Computed values

Mn4GeSe8 (F-43m) was studied in r²SCAN, where its electric field gradient Vzz at Mn equals 0.13 ×10²¹ V/m², its Mn quadrupolar asymmetry parameter ηQ equals 0.00, its magnitude of the Mn quadrupole coupling constant equals 1.01 MHz, its highest zero-field quadrupole resonance frequency of the Mn nuclei equals 0.302 MHz and its electric field gradient Vzz at Ge equals 0.00 ×10²¹ V/m².
Within r²SCAN, KNaY2F8 (Pmmm) is found to have an electric field gradient Vzz at K of -2.28 ×10²¹ V/m², a K quadrupolar asymmetry parameter ηQ of 0.03, a magnitude of the K quadrupole coupling constant of 3.33 MHz, a highest zero-field quadrupole resonance frequency of the K nuclei of 1.66 MHz, an electric field gradient Vzz at Na of -0.67 ×10²¹ V/m² and a Na quadrupolar asymmetry parameter ηQ of 0.10.
Within r²SCAN+rVV10, Ni5GaTe2 (I4/mmm) is found to have an electric field gradient Vzz at Ga of -1.01 ×10²¹ V/m², a Ga quadrupolar asymmetry parameter ηQ of 0.00, a magnitude of the Ga quadrupole coupling constant of 4.18 MHz, a highest zero-field quadrupole resonance frequency of the Ga nuclei of 2.09 MHz, an electric field gradient Vzz at Te of -12.6 ×10²¹ V/m² and a Te quadrupolar asymmetry parameter ηQ of 0.00.
YHf2Ru3 (P4/mmm) was studied in r²SCAN, where its electric field gradient Vzz at Y equals -3.01 ×10²¹ V/m², its Y quadrupolar asymmetry parameter ηQ equals 0.00, its electric field gradient Vzz at Hf equals 1.56 ×10²¹ V/m², its Hf quadrupolar asymmetry parameter ηQ equals 0.00, its magnitude of the Hf quadrupole coupling constant equals 127 MHz and its highest zero-field quadrupole resonance frequency of the Hf nuclei equals 27.3 MHz.
Y2GeNbN5 (Cmc21) was studied in r²SCAN, where its electric field gradient Vzz at Ge equals 9.57 ×10²¹ V/m², its Ge quadrupolar asymmetry parameter ηQ equals 0.01, its magnitude of the Ge quadrupole coupling constant equals 45.4 MHz, its highest zero-field quadrupole resonance frequency of the Ge nuclei equals 7.56 MHz, its electric field gradient Vzz at Nb equals 4.03 ×10²¹ V/m² and its Nb quadrupolar asymmetry parameter ηQ equals 0.64.
Hf2NiZnN (P4/nmm) was studied in r²SCAN, where its electric field gradient Vzz at Ni equals -4.35 ×10²¹ V/m², its Ni quadrupolar asymmetry parameter ηQ equals 0.00, its magnitude of the Ni quadrupole coupling constant equals 17.0 MHz, its highest zero-field quadrupole resonance frequency of the Ni nuclei equals 8.52 MHz, its electric field gradient Vzz at Zn equals -5.27 ×10²¹ V/m² and its Zn quadrupolar asymmetry parameter ηQ equals 0.00.
LiCaOCl (P63mc) was studied in r²SCAN, where its electric field gradient Vzz at Cl equals 0.73 ×10²¹ V/m², its Cl quadrupolar asymmetry parameter ηQ equals 0.00, its magnitude of the Cl quadrupole coupling constant equals 1.43 MHz and its highest zero-field quadrupole resonance frequency of the Cl nuclei equals 0.717 MHz.
BaPd3Sb (Imma) was studied in r²SCAN, where its electric field gradient Vzz at Ba equals 5.29 ×10²¹ V/m², its Ba quadrupolar asymmetry parameter ηQ equals 0.38, its magnitude of the Ba quadrupole coupling constant equals 30.2 MHz, its highest zero-field quadrupole resonance frequency of the Ba nuclei equals 15.5 MHz, its electric field gradient Vzz at Sb equals 10.8 ×10²¹ V/m² and its Sb quadrupolar asymmetry parameter ηQ equals 0.23.